{"formula": "PtCo2CuAl4", "sg": "R-3m", "xc": "HSE06 hybrid DFT", "average DOS within approximately ±0.2 eV of the Fermi level [states/eV per atom]": 0.151}
{"formula": "HfNb3Mo2Ge4", "sg": "Amm2", "xc": "r2SCAN+rVV10", "average DOS within approximately ±0.2 eV of the Fermi level [states/eV per atom]": 0.520}
{"formula": "ScCr2Ge2", "sg": "I4/mmm", "xc": "SOGGA", "average DOS within approximately ±0.2 eV of the Fermi level [states/eV per atom]": 0.502, "largest on-site spin moment [Bohr magnetons]": 1.940}
{"formula": "Sc3CoGa3Ge2", "sg": "P-62m", "case": "-0.75% [1-100] uniaxial strain", "xc": "MS-B86bl", "average DOS within approximately ±0.2 eV of the Fermi level [states/eV per atom]": 0.290}
{"formula": "Ti2WAl2", "sg": "C2/m", "xc": "DFT (PBEsol)", "average DOS within approximately ±0.2 eV of the Fermi level [states/eV per atom]": 0.697}
{"formula": "TiMoCo6", "sg": "P-6m2", "case": "at 4 GPa", "xc": "AM05", "average DOS within approximately ±0.2 eV of the Fermi level [states/eV per atom]": 0.944}
{"formula": "TaRh", "sg": "P4/nmm", "xc": "HSEsol", "average DOS within approximately ±0.2 eV of the Fermi level [states/eV per atom]": 0.583, "Fermi velocity averaged over the Fermi surface [10⁵ m/s]": 5.555}
{"formula": "Lu2FeGaC", "sg": "P4/mmm", "xc": "r2SCAN+rVV10", "average DOS within approximately ±0.2 eV of the Fermi level [states/eV per atom]": 0.568}
{"formula": "UCoGa5", "sg": "P4/mmm", "case": "(001) biaxial strain, ε_∥ = +1.5%, ε_⊥ = 0", "xc": "r2SCAN meta-GGA", "average DOS within approximately ±0.2 eV of the Fermi level [states/eV per atom]": 0.491, "strain-induced change in total energy [meV/atom]": 6.236, "average in-plane normal stress (+ tensile, − compressive) [GPa]": 3.801}
{"formula": "CoPtAl2", "sg": "P21", "case": "+1.5% [100] uniaxial strain", "xc": "WC", "average DOS within approximately ±0.2 eV of the Fermi level [states/eV per atom]": 0.680, "spin polarization near E_F [%]": -18.16, "largest on-site spin moment [Bohr magnetons]": 0.502}
{"formula": "La2Au6Al", "sg": "P-3m1", "case": "+0.8% [0001] uniaxial strain", "xc": "DFT-LDA", "average DOS within approximately ±0.2 eV of the Fermi level [states/eV per atom]": 0.445}
{"formula": "PtAg", "sg": "Pm-3m", "xc": "mBEEF", "average DOS within approximately ±0.2 eV of the Fermi level [states/eV per atom]": 1.176, "Fermi velocity averaged over the Fermi surface [10⁵ m/s]": 3.257}